DFT results

Calculations on the (314̄4) TB in hcp-Ti with LDA + Landauer transport (remark: the same calculation in r2SCAN missed its lab check; its magnetic state is unsure) yield a RA_↑ of 4.50 fΩ m² and a specific resistance, ↓ spin channel only of 4.50 fΩ m².